Computed values

V2FeGa (Ama2); LDA; density of states N(E) averaged over approximately EF ± 0.2 eV 0.640 states/eV per atom
Al (R-3m), (10-10) surface, 10.7 Å film; HSE; density of states N(E) averaged over approximately EF ± 0.2 eV 0.381 states/eV per atom
(1 0 0)-oriented CaScSe2 surface (P4/nmm), 9.9 Å film; HSE (remark: doubtful); density of states N(E) averaged over approximately EF ± 0.2 eV 0.414 states/eV per atom
(1 0 0)-oriented Ti2Mo3 surface (C2/m), 19.0 Å film; GGA-PBEsol; density of states N(E) averaged over approximately EF ± 0.2 eV 1.065 states/eV per atom
(3 1 1)-oriented L12 Pt3Ag surface (Pm-3m), 4.8 Å film; HSE; density of states N(E) averaged over approximately EF ± 0.2 eV 0.518 states/eV per atom
(0 0 1)-oriented V2CuGa surface (P21/m), 8.3 Å film; HSE; density of states N(E) averaged over approximately EF ± 0.2 eV 0.672 states/eV per atom
(11-20)-oriented HfPd4Al3 surface (R-3m), 11.0 Å film; vdW-DF2; density of states N(E) averaged over approximately EF ± 0.2 eV 0.486 states/eV per atom
La3PtTe2 (I4/mmm); HSE; density of states N(E) averaged over approximately EF ± 0.2 eV 0.545 states/eV per atom
(1 0 0)-oriented BaFeRhAs2 surface (I-4m2), 4.0 Å film; PBEsol+SOC (remark: doubtful); density of states N(E) averaged over approximately EF ± 0.2 eV 0.844 states/eV per atom
(1 0 0)-oriented MgHfBi surface (P4/nmm), 8.7 Å film; HSE; density of states N(E) averaged over approximately EF ± 0.2 eV 0.274 states/eV per atom
(0 0 1)-oriented TiGaAl surface (I41/amd), 6.0 Å film; GGA-PBEsol; density of states N(E) averaged over approximately EF ± 0.2 eV 0.479 states/eV per atom
ErMn2Si2 (I4/mmm); HSE; density of states N(E) averaged over approximately EF ± 0.2 eV 0.745 states/eV per atom; DOS spin polarization near EF -38.76 %; largest atomic spin magnetic moment 3.312 μB [lab value: ordered moment 8.9 μB (for Er)]
Mg3TiRh4 (R-3m); r2SCAN+D3(BJ); density of states N(E) averaged over approximately EF ± 0.2 eV 0.392 states/eV per atom
(10-10)-oriented Mo3Co3Al2 surface (R32), 4.0 Å film; HSE12s; density of states N(E) averaged over approximately EF ± 0.2 eV 0.664 states/eV per atom
(1 0 0)-oriented WRhPt surface (I4mm), 4.1 Å film; GGA-PBEsol; density of states N(E) averaged over approximately EF ± 0.2 eV 1.053 states/eV per atom
Zr5Ru4Ni (P4/mmm), (101) surface, 9.5 Å film; r²SCAN (remark: doubtful); density of states N(E) averaged over approximately EF ± 0.2 eV 0.716 states/eV per atom
(1 1 0)-oriented Sc8Hf2Zr surface (P-1), 8.6 Å film; GGA-PBEsol; density of states N(E) averaged over approximately EF ± 0.2 eV 1.658 states/eV per atom
IrPt2, film with its surfaces parallel to the (10-10) planes, about 12 Å thick ({211} on the underlying cubic axes), with Ni for the outermost Pt; GGA-PBEsol; density of states N(E) averaged over approximately EF ± 0.2 eV 1.539 states/eV per atom; DOS spin polarization near EF -9.69 %; largest atomic spin magnetic moment 0.709 μB
CaAs (P-62m), (10-10) surface, 18.0 Å film; BEEF-vdW; density of states N(E) averaged over approximately EF ± 0.2 eV 0.189 states/eV per atom
RhSb3S8 (R-3m), 2D sheet, 2 layers; r2SCAN+D3(BJ); density of states N(E) averaged over approximately EF ± 0.2 eV 0.474 states/eV per atom
ScAuAg, film with its surfaces parallel to the (110) planes, about 7 Å thick, with Pd for the outermost Ag; optB88-vdW; density of states N(E) averaged over approximately EF ± 0.2 eV 0.662 states/eV per atom
(1 1 0)-oriented AuCu4 surface (I4/mmm), 5.8 Å film; GGA-PBEsol; density of states N(E) averaged over approximately EF ± 0.2 eV 0.353 states/eV per atom
TiAuAl, film with its surfaces parallel to the (11-20) planes, about 9 Å thick, with Ga for the outermost Al; GGA-PBEsol; density of states N(E) averaged over approximately EF ± 0.2 eV 0.970 states/eV per atom
Ti2As, film with its surfaces parallel to the (001) planes, about 14 Å thick, with V for the outermost Ti; r²SCAN; density of states N(E) averaged over approximately EF ± 0.2 eV 0.734 states/eV per atom
(10-10)-oriented Sc4RhPd2Ga surface (R-3m), 5.3 Å film; HISS; density of states N(E) averaged over approximately EF ± 0.2 eV 0.478 states/eV per atom
(10-10)-oriented SrAu2Cu surface (R-3m), 7.7 Å film; r2SCAN+SOC (remark: doubtful); density of states N(E) averaged over approximately EF ± 0.2 eV 0.297 states/eV per atom
(11-20)-oriented LaZnSi surface (P63/mmc), 4.2 Å film; HSE; density of states N(E) averaged over approximately EF ± 0.2 eV 0.802 states/eV per atom
La2AgIn3 (P3m1); HSE; density of states N(E) averaged over approximately EF ± 0.2 eV 0.128 states/eV per atom
(0 1 0)-oriented Pd4Au3Sn2 surface (C2/m), 4.1 Å film; HISS (remark: doubtful); density of states N(E) averaged over approximately EF ± 0.2 eV 0.343 states/eV per atom
Nb8Fe (Fmmm); GGA-PBEsol; density of states N(E) averaged over approximately EF ± 0.2 eV 0.982 states/eV per atom; G_Hill 48.88 GPa; VRH Young's modulus 135.1 GPa; Poisson's ratio (Hill) 0.382; isotropic aggregate VP 5.382 km/s; transverse acoustic velocity vT in polycrystalline form 2.348 km/s
(0 0 1)-oriented VO surface (P4/nmm), 13.4 Å film; LDA+SOC; density of states N(E) averaged over approximately EF ± 0.2 eV 1.053 states/eV per atom; largest atomic spin magnetic moment 0.749 μB; largest magnitude of the atomic orbital moment μL 0.008 μB
(0 0 1)-oriented CaZnSn surface (Pnma), 11.9 Å film; HSEsol; density of states N(E) averaged over approximately EF ± 0.2 eV 0.189 states/eV per atom